First-principles data

Formula	Space group	Case	Method	Remark	Result
ordered Al0.5In0.5P	P4/mmm, #123	-	GGA-PBEsol	-	mean atomic volume 18.3 Å3/atom
NiAs-type magnesium selenide	P63/mmc, #194	-	r²SCAN	-	total energy with respect to the NaCl-type structure 11.44 meV atom⁻¹
ordered Sr0.5Ca0.5S	P4/mmm, #123	-	PBEsol+D3	doubtful	CBM effective mass 0.38 m_e
W2MnGa12	Cm	-	GGA-PBE	-	magnetic moment per atom 0.00 μB per atom
ordered In0.75Ga0.25S	I-42m, #121	-	MACE-MPA-0 (machine-learned potential)	without LO-TO splitting	maximum zone-center phonon frequency (no LO-TO splitting) 337 cm^-1
MoPtNiAl3	Amm2	-2.4% uniaxial strain along [100]	GGA-PBEsol	-	mean atomic volume 13.7 Å3/atom
Mg7SiN6	Ibam	-0.8% biaxial strain in the (001) plane	GGA-PBE	-	length of lattice vector a 5.446 Å; cell parameter along the b axis 10.20 Å; lattice parameter c 11.59 Å; mass per unit volume 2.915 g/cm^3; average nearest-neighbor distance ⟨d_NN⟩ 1.980 Å; minimum distance from N to its nearest neighbors 1.760 Å
Sc2Ge2Se5	P-3m1, #164	-	HSE	-	calculated direct band gap 1.191 eV